Simulation summary

At the r2SCAN level, CaCu5-type lanthanum pentanickel shows a DOS near E_F (about ±0.4 eV) of 0.823 states/eV per atom, a spin polarisation near the Fermi level of -51.04 % and a largest atomic spin magnetic moment of 0.436 μB.
At the r2SCAN level, P-site O (next to 1 Mo, 4 Ta and 1 W) in MoP4Ta2W (Amm2) (1-in-12 replacement) shows a DOS near E_F (about ±0.4 eV) of 0.366 states/eV per atom.
According to PBE, a neutral Zn-on-Ni antisite in NiCu2Zn (P4/mmm) (32-atom cell) has a DOS near E_F (about ±0.4 eV) of 0.347 states/eV per atom.
According to optB88-vdW, Pb substituting for In in InGaTe2 (R-3m) (1 in 7) has a DOS near E_F (about ±0.4 eV) of 0.393 states/eV per atom.
At the rev-vdW-DF2 level, TiSeTe (P-6m2) shows a DOS near E_F (about ±0.4 eV) of 0.699 states/eV per atom.
According to PBE+D3(BJ), W-site vanadium in NbSe2Te2W (P3m1) (1-in-4 replacement) (remark: doubtful) has a DOS near E_F (about ±0.4 eV) of 0.591 states/eV per atom.
According to PBE, Si-site Ga in ε-FeSi-type nickel monosilicide (1-in-16 replacement) (remark: doubtful: the average over energy may be far from the value at the Fermi level itself, and can even change the other way) has a DOS near E_F (about ±0.4 eV) of 0.366 states/eV per atom.
According to r²SCAN+SOC, Al2NiPt (I4/mmm) has a DOS near E_F (about ±0.4 eV) of 0.402 states/eV per atom.
According to r2SCAN, P substituting for Ge (site 2 of 3) in SnSi5C3Ge3 (Cm) (16.7% P) has a DOS near E_F (about ±0.4 eV) of 0.146 states/eV per atom.
According to LDA, Nb substituting for Ti in TiSnSe4 (P-3m1) (under +1% of biaxial strain in the (0001) plane, 1 in 4) has a DOS near E_F (about ±0.4 eV) of 0.346 states/eV per atom.
At the PBE level, AsCuMg (P4/nmm) shows a DOS near E_F (about ±0.4 eV) of 0.090 states/eV per atom.
According to r²SCAN+D3(BJ), Heusler CuAuZn2 (Fm-3m) has a DOS near E_F (about ±0.4 eV) of 0.235 states/eV per atom.
According to PBE+D3(BJ), a neutral N interstitial in Bi3Se4 (R-3m) (28-atom cell) has a DOS near E_F (about ±0.4 eV) of 0.277 states/eV per atom.
According to LDA, a neutral Ga vacancy (next to 1 As and 3 Sb) in AlAs2Ga3Sb2 (P3m1) (supercell of 32 atoms) (remark: doubtful) has a DOS near E_F (about ±0.4 eV) of 0.198 states/eV per atom.
According to r2SCAN, Al6CuNi2Pt (P3m1) has a DOS near E_F (about ±0.4 eV) of 0.210 states/eV per atom.
At the rev-vdW-DF2 level, a neutral C vacancy (site 2 of 4) in NbSi3C4 (R3m) (32-atom cell) (remark: doubtful: the average over energy may be far from the value at the Fermi level itself, and can even change the other way) shows a DOS near E_F (about ±0.4 eV) of 0.259 states/eV per atom.